Compound & Space group & System & observed & Theory & Result \\
\hline
Co$_2$Cs$_3$O$_5$ & Cm, No. 8 & - & - & r2SCAN+U & largest atomic magnetic moment 2.86 Bohr magnetons; magnetization 0.00 T; ferromagnetic stabilization energy relative to the lowest competing magnetic order -115 meV per magnetic atom \\
CF$_2$Sc$_2$ & R$\bar{3}$m, No. 166 & - & - & DFT (r2SCAN) & E$_f$ -2.69 eV per atom \\
F$_6$KTc & R$\bar{3}$, No. 148 & - & - & DFT (r2SCAN) & bulk modulus B 20 GPa \\
LaAuGe & P-6m2 & - & - & DFT (r2SCAN) & E$_f$ -0.95 eV per atom \\
CoReCl6 & P-6 & - & - & r2SCAN+U+rVV10 & largest atomic magnetic moment 2.59 Bohr magnetons; magnetization 0.00 T; ferromagnetic stabilization energy relative to the lowest competing magnetic order -67 meV per magnetic atom \\
B$_5$La$_2$Os$_3$ & C2, No. 5 & - & - & DFT (r2SCAN) & computed E$_{gap}$ 0.00 eV \\
LaMnO3 & Pnma & - & density 6.89 g/cm³ (pseudocubic distorted perovskite, calculated from crystal structure), cohesive energy 6.084 eV per atom (perovskite) & r2SCAN+rVV10 & D$_{calc}$ 6.75 g/cm³; cohesive energy of the solid 6.33 eV per atom; total DOS at the Fermi energy 0.10 per eV per atom \\
iron(II,III) oxide & Imma, No. 74 & - & - & r2SCANh & band gap calculated with the r2SCANh hybrid functional 0.28 eV; difference between the direct and fundamental band gaps (r2SCANh) 0.16 eV \\
orthorhombic NaSc(CN2)2 & Pbcn, No. 60 & - & - & DFT (r2SCAN) & D$_{calc}$ 2.42 g/cm³; E$_{compound}$ − E$_{competing}$ phases -67 meV/atom; cohesive energy of the solid 5.78 eV per atom \\
Tl4OBr2 & I4/mmm & - & - & r2SCAN+rVV10 & D$_{calc}$ 7.22 g/cm³; E$_{compound}$ − E$_{competing}$ phases 169 meV/atom; cohesive energy of the solid 2.84 eV per atom \\
GdYb4O4 & I4/m & - & - & DFT (r2SCAN) & cell volume per atom 15.7 Å³ per atom \\
SbSCl7 & P-1 & - & - & r2SCAN+D4 & D$_{calc}$ 2.59 g/cm³ \\
beryllium carbonate & Fddd, No. 70 & - & BeCO3 (phase not stated): formation enthalpy -1025.1 kJ/mol, or -2.1248 eV/atom (298.15 K) & DFT (r2SCAN) & E$_f$ -1.98 eV per atom \\
BaLaLiO$_6$W & I$\bar{4}$, No. 82 & - & - & DFT (r2SCAN) & D$_{calc}$ 7.22 g/cm³; E$_{compound}$ − E$_{competing}$ phases 23 meV/atom; cohesive energy of the solid 6.23 eV per atom \\
AsO$_2$Tl & C2/c, No. 15 & - & - & HSE06+D3 & computed minimum direct band gap 2.88 eV; D$_{calc}$ 7.00 g/cm³; E$_{compound}$ − E$_{competing}$ phases 69 meV/atom \\
CaO$_4$Tl$_2$ & Fd$\bar{3}$m, No. 227 & - & - & r2SCAN+rVV10 & D$_{calc}$ 7.85 g/cm³; E$_{compound}$ − E$_{competing}$ phases 40 meV/atom; cohesive energy of the solid 4.14 eV per atom \\
Ca3Fe(SO4)4 & Pmm2 & element: Fe & - & PET-OMat, harmonic (on a structure that the potential relaxed and DFT didn't) & minimum optical mode frequency at Γ from a machine-learning force field (MLFF, imaginary modes negative) -38 1/cm; ω$_{max}$(Γ) (MLIP, no LO-TO splitting) 1120 1/cm; minimum phonon frequency over cell-doubling q-points with a machine-learned interatomic potential (negative values denote imaginary frequencies) -37 1/cm; largest imaginary phonon frequency from a machine-learning potential (given as negative, 0 if none) -38 1/cm; maximum phonon frequency (machine-learning potential) 1172 1/cm \\
Cs$_3$Cu$_3$P$_2$ & R$\bar{3}$m, No. 166 & - & - & DFT (r2SCAN) & total magnetic moment per atom 0.00 μB/atom \\
I$_6$Li$_2$Pd & P$\bar{3}$1m, No. 162 & - & - & r2SCAN+rVV10 & total magnetic moment per atom 0.00 μB/atom \\
NaCaBe2F7 & P-1 & - & - & r2SCAN0 & cell volume per atom 11.3 Å³ per atom \\
CuGa & Cmcm, No. 63 & - & - & r2SCAN+rVV10 & total magnetic moment per atom 0.00 μB/atom \\
Ag2F5 & C2/m & - & - & DFT (r2SCAN) & E$_f$ -1.24 eV per atom \\
MnO & Pbca & - & MnO (Fm-3m): ordered moment 5 μB (for Mn, neutron diffraction) & r2SCAN+U & largest atomic magnetic moment 3.99 Bohr magnetons; magnetization 0.00 T; ferromagnetic stabilization energy relative to the lowest competing magnetic order -128 meV per magnetic atom \\
MnOPZr & P4/nmm, No. 129 & - & - & r2SCAN+rVV10 & cell volume per atom 13.2 Å³ per atom \\
Sm2MnSbO7 & Imma & - & - & r2SCAN+U & cell volume per atom 12.7 Å³ per atom \\
CuLiNa$_2$S$_2$ & P$\bar{4}$2m, No. 111 & - & - & hybrid DFT (HSE06) & computed minimum direct band gap 2.46 eV \\
Be$_2$N$_2$Zn & P6$_3$mc, No. 186 & - & - & DFT (r2SCAN) & total magnetic moment per atom 0.00 μB/atom \\
C$_4$Nb$_9$Zr$_5$ & P4mm, No. 99 & - & - & DFT (r2SCAN) & cell volume per atom 16.3 Å³ per atom \\
ZnInBS4 & I-4 & - & - & r2SCANh & E$_f$ -0.74 eV per atom \\
Ag$_3$O$_3$Tl & R3m, No. 160 & - & - & DFT (r2SCAN) & D$_{calc}$ 7.88 g/cm³; E$_{compound}$ − E$_{competing}$ phases 112 meV/atom; cohesive energy of the solid 3.01 eV per atom; total DOS at the Fermi energy 0.15 per eV per atom \\
MgF2·4H2O & C2/m & - & - & GW (G0W0 from r2SCAN) & computed E$_{gap}$ 10.32 eV \\
Na$_2$NiS$_2$ & Cmc2$_1$, No. 36 & - & - & r2SCAN+rVV10 & cell volume per atom 18.3 Å³ per atom \\